Calculated properties

t-ZrO2 (110) slab in vacuum (P42/nmc, 3 cation layers), Miller indices referred to a 3.6 × 3.6 × 5.2 Å cell, clean surface by r2SCAN+rVV10 (remark: not checked against measurements; the film left that phase as it relaxed, and what it became depends on the search) -> slab energy in excess of the bulk crystal divided by the total area of both surfaces 1.617 J/m^2, energy with respect to the bulk monoclinic (P21/c) phase 950.8 meV per cation, magnitude of the vacuum potential step across the slab 0.02 eV
polar o-HfO2 (101) (bulk Pmn2_1, free-standing slab, 6 cation layers), indexed on a 3.4 × 5.1 × 3.8 Å cell, with 1 × (OH⁻ added on the positive face and H⁺ added on the negative face) per 26 Å² cell, faces named by its polarization as cut by PBEsol on r2SCAN+rVV10 geometries (remark: not checked against measurements; the film left that phase as it relaxed, and what it became depends on the search) -> slab energy in excess of the bulk crystal and free H2O at 0 K, divided by the total area of both surfaces 1.251 J/m^2, formation energy relative to monoclinic P21/c bulk and gas-phase H2O at 0 K 455.2 meV per cation
a free-standing (001) film of 2 cation layers cut from polar orthorhombic (Pca21) Hf0.5Zr0.5O2, polar axis c, Hf and Zr in alternate planes, bare, faces named by its polarization as cut by r2SCAN on r2SCAN+rVV10 geometries (remark: not checked against measurements; the film left that phase as it relaxed, and what it became depends on the search) -> slab energy in excess of the bulk crystal divided by the total area of both surfaces 1.380 J/m^2, energy with respect to the bulk monoclinic (P21/c) phase 1194.1 meV per cation, vacuum level offset ΔE_vac (positive polar face minus negative polar face) 0.00 eV